| Formula | System | Theory | Remark | Result |
|---|---|---|---|---|
| monoclinic ZrO2 | germanium–germanium complex (GeZr–GeZr), charge +1, spin 1/2, about Ci symmetry, nucleus: Zr with 7 O at 2.05 to 2.30 Å, 4.52 Å from the atom with the most spin, mean of 2 alike | hybrid DFT (HSE06) | - | CQ(⁹¹Zr) -26.9 MHz; ηQ 0.14; spin-up minus spin-down electron count in the atom's Voronoi cell 0.000 electrons |
| amorphous Ga-Zn oxide (Ga:Zn = 5:1) | O atom (bonded to 2 Ga and 1 Zn; 3.08 Å from the defect) at an O vacancy with one H 2.1 Å away (charge -1; as H on metal; the missing O was bonded to 3 Ga; the metals nearest to the vacant site are Ga at 1.5 Å, Ga at 1.7 Å, Ga at 2.5 Å, Ga at 3.5 Å and Zn at 3.5 Å) | LAK on r2SCAN geometries | such values missed their lab check; a learned potential made the glass; metals trap two of the electrons | ¹⁷O quadrupole coupling C_Q (eQV_zz/h) 4.69 MHz |
| amorphous SiO2 with a surface fluorine density of 4.1 nm⁻² | reacted Mo(NMe2)4 (inserted into a surface Si-O bond), coverage 0.69 per nm² | r2SCAN on r2SCAN+rVV10 geometries | one small patch, and a learned potential made the glass; the surface is metastable, as it has a lower form; other products may be lower | ΔE_vac relative to the adsorbate-free surface -0.68 eV |
| amorphous indium-zinc oxide (5:1 In:Zn) | O atom (neighbours Zn at 1.93 Å (which has 5 O), In at 2.10 Å (5 O), In at 2.14 Å (6 O)), defect-free, quenched sample 3, 1 eV broadening, energy scale calibrated to ZnO's measured peak | r2SCAN with half a core hole | such values missed their lab check; a learned potential made the glass | photon energy at which the O K-edge absorption cross section first reaches 0.25 Mb 530.93 eV; O K-edge XAS centroid (528–548 eV) 538.74 eV; O K-edge XAS peak position (1st of 2 peaks) 536.6 eV; E_peak (O K-edge XAS, 2nd of 2 peaks) 546.0 eV |